Computed values

| Formula | System | Method | Remark | Result |
|---|---|---|---|---|
| Si dangling bond backed by two O and one Si near the SiO₂/Si(001) interface (model 2) | 0.9 Å into a-SiO₂ from interface 1, E_F = E_VBM(Si), H₂ molecule reference | r2SCAN | one site in one model; the defect moves or rebonds away from this site; not checked against measurements | E_form(q = +1) with respect to the H-passivated site -0.11 eV |
| N DB with two Si back bonds and one Ga back bond near the Si₃N₄/Al₀.₂₅Ga₀.₇₅N interfaces on the polar faces | 1.4 Å into the amorphous Si3N4 from interface 1, the metal face, (0001), of Al0.25Ga0.75N against Si3N4, Fermi level at the VBM of Al0.25Ga0.75N, against H2 molecules | HSE06 | one site in one model; not checked against measurements | E_form(q = 0) with respect to the H-passivated site 2.70 eV; E_form(q = -1) with respect to the H-passivated site 3.48 eV |
| near-interface Ga dangling bond with three N back-bonds at SiO₂/GaN(11̄00) | 0.6 Å into the GaN from interface 1, Fermi level at the VBM of GaN, against H2 molecules | HISS | one site in one model; not checked against measurements | E_form(q = +1) with respect to the H-passivated site -2.10 eV; E_form(q = 0) with respect to the H-passivated site 1.19 eV; E_form(q = -1) with respect to the H-passivated site 5.50 eV |
| near-interface O dangling bond back-bonded to two Al for amorphous Al₂O₃ on monolayer WSe₂ | 1.5 Å into the amorphous Al2O3 from interface 1, Fermi level at the VBM of monolayer WSe2, against H2 molecules | r²SCAN+rVV10 | one site in one model; not checked against measurements | E_form(q = -1) with respect to the H-passivated site 1.10 eV |
| three-Ga-backed N dangling-bond trap near the HfO₂-on-GaN(0001) interface | N-polar GaN(0001̄) in contact with HfO₂, site in GaN 1.2 Å from interface 2, electron chemical potential at the GaN VBM, H₂ molecules as reservoir | HSE06 | one site in one model; not checked against measurements | E_form(q = 0) with respect to the H-passivated site 2.42 eV; E_form(q = -1) with respect to the H-passivated site 3.13 eV |
| a Si dangling bond (backed by two Si and one O) near the interface of La-doped HfO2/SiO2 on Si(001) | 0.4 Å into the Si from interface 4, the lower (001) face of Si against SiO2, Fermi level at the VBM of Si, against H2 molecules | r2SCAN | one site in one model; not checked against measurements | E_form(q = +1) with respect to the H-passivated site 1.34 eV; E_form(q = 0) with respect to the H-passivated site 1.33 eV; E_form(q = -1) with respect to the H-passivated site 2.22 eV |
| near-interface Si dangling bond (back bonds: 2 Si, 1 O) in a ZrO₂/SiO₂/Si(001) stack | 0.6 Å into the Si from interface 1, the upper (001) face of Si against SiO2, Fermi level at the VBM of Si, against H2 molecules | r2SCAN | one site in one model; not checked against measurements | E_form(q = +1) with respect to the H-passivated site 1.09 eV; E_form(q = 0) with respect to the H-passivated site 1.21 eV; E_form(q = -1) with respect to the H-passivated site 2.28 eV |
| O dangling bond (backed by one Ge) near the interface of GeO2 on Ge(001) | 5.0 Å into a-GeO₂ from interface 2, E_F = E_VBM(Ge), H₂ molecule reference | r2SCAN | one site in one model; not checked against measurements | E_form(q = -1) with respect to the H-passivated site 2.64 eV |
| As dangling bond with one As, one Ga and one In back-bond near the Al₂O₃/As-terminated In₀.₅Ga₀.₅As(001) interface | 1.3 Å into the In0.5Ga0.5As from interface 2, the lower As-terminated (001) face of In0.5Ga0.5As against Al2O3, Fermi level at the VBM of In0.5Ga0.5As, against H2 molecules | HISS | one site in one model; not checked against measurements | E_form(q = 0) with respect to the H-passivated site 0.78 eV; E_form(q = -1) with respect to the H-passivated site 0.74 eV |
| N(Si)2 dangling-bond defect near the Si(111)/Si₃N₄ interface | 0.8 Å into a-Si₃N₄ from interface 1, E_F = E_VBM(Si), H₂ molecule reference | HSE06 | one site in one model; not checked against measurements | E_form(q = 0) with respect to the H-passivated site 2.13 eV; E_form(q = -1) with respect to the H-passivated site 2.33 eV |
| Ge_2Si≡Ge• centre near the interface of SiO₂ on relaxed Si₀.₂₅Ge₀.₇₅(001) | 0.5 Å into the Si0.25Ge0.75 from interface 2, Fermi level at the VBM of Si0.25Ge0.75, against H2 molecules | HISS | one site in one model; not checked against measurements | E_form(q = +1) with respect to the H-passivated site 1.53 eV; E_form(q = 0) with respect to the H-passivated site 1.09 eV; E_form(q = -1) with respect to the H-passivated site 1.39 eV |
| SiO₂/Si₀.₇₅Ge₀.₂₅(110) interface with the Si₀.₇₅Ge₀.₂₅ strained to Si | Si dangling bond (backed by three Si, a centre of the Pb family) near the interface, 0.8 Å into the Si0.75Ge0.25 from interface 2, Fermi level at the VBM of Si0.75Ge0.25, against H2 molecules | r2SCAN | one site in one model; not checked against measurements | E_form(q = +1) with respect to the H-passivated site 1.26 eV; E_form(q = 0) with respect to the H-passivated site 1.03 eV; E_form(q = -1) with respect to the H-passivated site 1.66 eV |
| N(Si)2 dangling-bond defect near the Si(001)/Si₄O₅N₂ interface | 4.5 Å into a-Si₄O₅N₂ from interface 2, E_F = E_VBM(Si), H₂ molecule reference | r2SCAN | one site in one model; not checked against measurements | E_form(q = -1) with respect to the H-passivated site 2.02 eV |
| In dangling-bond defect (two In–P back bonds, one In–O) in the interfacial region of Al₂O₃ on In-terminated InP(001) | 0.4 Å into the InP from interface 1, the upper cation-terminated (001) face of InP against Al2O3, Fermi level at the VBM of InP, against H2 molecules | r2SCAN | one site in one model; includes a wider rearrangement of the stack; not checked against measurements | E_form(q = +1) with respect to the H-passivated site -0.52 eV |
| threefold-coordinated Si atom bonded to two Ge and one Si close to the interface between a HfO₂/SiO₂ bilayer and Si₀.₇₅Ge₀.₂₅(001) epitaxially strained to Si | 0.6 Å into the Si0.75Ge0.25 from interface 4, the lower (001) face of Si0.75Ge0.25 against SiO2, Fermi level at the VBM of Si0.75Ge0.25, against H2 molecules | HSE06 | one site in one model; not checked against measurements | E_form(q = +1) with respect to the H-passivated site 1.36 eV; E_form(q = 0) with respect to the H-passivated site 1.05 eV; E_form(q = -1) with respect to the H-passivated site 1.54 eV |
| a Ga dangling bond (backed by three N) near the interface of Al2SiO5 on GaN(0001) | 0.8 Å into the GaN from interface 1, the Ga face, (0001), of GaN against Al2SiO5, Fermi level at the VBM of GaN, against H2 molecules | HSE06 | one site in one model; not checked against measurements | E_form(q = +1) with respect to the H-passivated site -2.07 eV; E_form(q = 0) with respect to the H-passivated site 0.85 eV; E_form(q = -1) with respect to the H-passivated site 4.38 eV |